cubic Co3 In1 N1 (Pm-3m), lattice parameters set to Co3PdN values / vdW-DF-cx / magnetization M 0.49 Bohr magnetons per atom
Na2SrSnBr6 (R3) / vdW-DF / atomic volume 35.5 Å³ per atom
tetragonal C2 Ge1 Si1 (P-4m2), pressure: 2 GPa / PET-OMAD-S (machine-learned potential) / atomic volume 11.0 Å³ per atom
cubic Ba1 Mo2 O6 Pb1 (Fm-3m) / PET-OMat-S (machine-learned potential) (remark: doubtful: the cell and its end members may not have kept one structure) / formation energy referenced to the Pm-3m phases of BaMoO3 and PbMoO3 1.051 meV/atom